First-principles data

TaV2W3C3 (space group P3m1, trigonal) was studied in HSEsol, where its mean density of states in a window of roughly ±0.2 eV centred on E_F equals 0.315 states/eV per atom.
TaTi2Mo5 (space group I4/mmm, tetragonal) was studied in LDA, where its mean density of states in a window of roughly ±0.2 eV centred on E_F equals 1.068 states/eV per atom.
Within v2-sregTM, Mg2CoSn (space group P63/mmc, hexagonal) (-1% uniaxial strain parallel to [11-20]) is found to have a mean density of states in a window of roughly ±0.2 eV centred on E_F of 0.558 states/eV per atom.
Hf2V3Co (space group R-3m) (+2% uniaxial strain along [11-20], other dimensions held) was studied in r²SCAN, where its mean density of states in a window of roughly ±0.2 eV centred on E_F equals 0.636 states/eV per atom, its strain energy per atom equals 4.775 meV/atom and its longitudinal stress in uniaxial tension (+) or compression (−) equals 4.880 GPa.
Within rVV10, Nb3Te2 (space group I4/mmm) (-1% biaxial strain in the (001) plane) is found to have a mean density of states in a window of roughly ±0.2 eV centred on E_F of 0.496 states/eV per atom, a strain energy per atom of 3.459 meV/atom and an average in-plane normal stress (+ tensile, − compressive) of -2.479 GPa.
Zr6InZn (space group Pm-3) was studied in HSE, where its mean density of states in a window of roughly ±0.2 eV centred on E_F equals 0.405 states/eV per atom.
Within rSCAN, V3Si (space group Pm-3m, cubic) is found to have a mean density of states in a window of roughly ±0.2 eV centred on E_F of 1.247 states/eV per atom and a ⟨v_F⟩ of 1.907 10⁵ m/s.
Within GGA-PBEsol, ZrNi2Al (space group P63/mmc) is found to have a mean density of states in a window of roughly ±0.2 eV centred on E_F of 0.706 states/eV per atom, a polycrystalline shear modulus in the Voigt-Reuss-Hill approximation of 67.49 GPa, a VRH Young's modulus of 177.9 GPa, a C11 of 260.5 GPa, a C12 of 122.5 GPa and a C13 of 111.5 GPa.
NbSnS2Se2 (space group P-6m2, hexagonal) (2 GPa) was studied in rVV10, where its mean density of states in a window of roughly ±0.2 eV centred on E_F equals 0.601 states/eV per atom.
TaGe2 (space group Fddd, orthorhombic) was studied in GGA-PBEsol, where its mean density of states in a window of roughly ±0.2 eV centred on E_F equals 0.380 states/eV per atom.
Within r²SCAN, Sn3Pb3Si2 (space group P3m1, trigonal) (-0.5% equibiaxial strain in (0001)) is found to have a mean density of states in a window of roughly ±0.2 eV centred on E_F of 0.204 states/eV per atom, a strain energy per atom of 0.380 meV/atom and an average in-plane normal stress (+ tensile, − compressive) of -0.382 GPa.
VNiC (space group P-62m) was studied in LDA, where its mean density of states in a window of roughly ±0.2 eV centred on E_F equals 0.895 states/eV per atom and its largest local magnetic moment (spin contribution) equals 0.000 Bohr magnetons.